First-principles data

Within r²SCAN+rVV10 with HSE06 band edges, I41/a ZrGeO4(001) deposited on P-421m AgYTe2(100), coincidence cell 2 is found to have a band offset VBM(ZrGeO4) − VBM(AgYTe2) of -2.97 eV and a band offset CBM(ZrGeO4) − CBM(AgYTe2) of 1.42 eV.

R-3 La4Ti3O12(0001) on R-3 Te4O9(0001) was studied in r²SCAN+rVV10 with HSE06 band edges, where its band offset VBM(La4Ti3O12) − VBM(Te4O9) equals 0.796 eV and its band offset CBM(La4Ti3O12) − CBM(Te4O9) equals 1.67 eV.

Within r²SCAN+rVV10 with HSE06 band edges, Fdd2 PtF4(010) on P63mc ZnO(10-10) is found to have a band offset VBM(PtF4) − VBM(ZnO) of -0.560 eV and a band offset CBM(PtF4) − CBM(ZnO) of 0.220 eV.

R-3c Cr2O3(01-12) deposited on R-3m B6O(01-12) was studied in r²SCAN+rVV10 with HSE06 band edges, where its band offset VBM(Cr2O3) − VBM(B6O) equals -1.59 eV and its band offset CBM(Cr2O3) − CBM(B6O) equals 0.151 eV.

P42/mbc PdSe(110) deposited on I-42d CuInSe2(101) was studied in r²SCAN+rVV10 with HSE06 band edges, where its band offset VBM(PdSe) − VBM(CuInSe2) equals -0.104 eV and its band offset CBM(PdSe) − CBM(CuInSe2) equals 0.0630 eV.

Within r²SCAN+rVV10 with HSE06 band edges, Ia-3 Sc2O3(100) deposited on Pca21 HfO2(100), coincidence cell 2 is found to have a band offset VBM(Sc2O3) − VBM(HfO2) of 0.453 eV and a band offset CBM(Sc2O3) − CBM(HfO2) of 0.0979 eV.

Within r²SCAN+rVV10 with HSE06 band edges, C2/c Nb2O5(100) deposited on F-43m AlSb(110) is found to have a band offset VBM(Nb2O5) − VBM(AlSb) of -3.40 eV and a band offset CBM(Nb2O5) − CBM(AlSb) of -0.846 eV.

Within r²SCAN+rVV10 with HSE06 band edges, Fm-3m GeTe(100) deposited on F-43m InP(100), coincidence cell 2 is found to have a band offset VBM(GeTe) − VBM(InP) of 0.741 eV and a band offset CBM(GeTe) − CBM(InP) of -0.359 eV.

P42/mnm SnO2(100) deposited on I4/mmm SrO2(001) was studied in r²SCAN+rVV10 with HSE06 band edges, where its band offset VBM(SnO2) − VBM(SrO2) equals -2.39 eV and its band offset CBM(SnO2) − CBM(SrO2) equals -4.24 eV.

Within r²SCAN+rVV10 with HSE06 band edges, Fm-3m BaO(100) deposited on I-42d CuAlTe2(001) is found to have a band offset VBM(BaO) − VBM(CuAlTe2) of -0.00284 eV and a band offset CBM(BaO) − CBM(CuAlTe2) of 1.11 eV.

Pnnm FeP2(010) deposited on Fm-3m PbSe(111) was studied in r²SCAN+rVV10 with HSE06 band edges, where its band offset VBM(FeP2) − VBM(PbSe) equals -1.19 eV and its band offset CBM(FeP2) − CBM(PbSe) equals 0.115 eV.

Within r²SCAN+rVV10 with HSE06 band edges, P212121 As2O5(100) on I4/mmm Ca4P2O(110) is found to have a band offset VBM(As2O5) − VBM(Ca4P2O) of -3.66 eV and a band offset CBM(As2O5) − CBM(Ca4P2O) of -1.91 eV.